Calculated properties

Q: What does DFT-r2SCAN give for a Zn atom (neighbours O at 1.91, 1.92 and 2.08 Å; nearest metal Ga at 2.82 Å; 1.88 Å from the defect) at an O vacancy (charge +1; the missing O was bonded to 1 In, 1 Ga and 1 Zn; nearest metals In at 1.7 Å, Zn at 1.9 Å, Ga at 2.7 Å, Zn at 2.9 Å and Zn at 3.6 Å) in low-density non-crystalline InGaZnO4 (mass density 4.75 g/cm³) (remark: a learned potential made the glass; this form is never the stable one in HSE06)?
A: The s-orbital spin population in the atom's PAW sphere is 0.049 electrons, the spin-up minus spin-down p occupancy of the atom's PAW sphere is 0.049 electrons and the d component of the site-projected spin magnetisation (PAW sphere) is 0.007 electrons.